r2SCAN run on zircon-type ytterbium orthovanadate, Sr_Yb defect, 1 out of 6 (remark: 4f moments left out) finished: N(E) within ~0.4 eV of EF = 0.426 states/eV per atom, electron spin polarization in an energy window around EF = -17.78 %, total magnetic moment per cell = 0.864 Bohr magnetons, largest on-site spin moment = 0.064 Bohr magnetons
r2SCAN run on Ti5In2Sb (space group No. 139), neutral Sb_Ti defect (next to 4 Sb and 8 Ti), supercell of 32 atoms finished: N(E) within ~0.4 eV of EF = 0.738 states/eV per atom